Q: What does r²SCAN+rVV10 give for a surface Ni atom (bonded to H and 5 Si, and to Si of the adsorbate; 0.2 Å above the adsorbate-free surface's top heavy atom) beside intact adsorbed SiH2(NEt2)2 on bare Pnma-NiSi(010) (shortest cell edge along b) (coverage 0.44 × 10¹⁴ cm⁻²) (remark: the thin slab distorts; the surface is metastable, as it has a lower form)?
A: The Ni-H bond distance is 1.62 angstrom, the shortest Ni–Si bond length is 2.35 angstrom, the d_max(Ni–Si) is 2.63 angstrom and the length of the Ni-Si bond to the adsorbed species is 2.29 angstrom.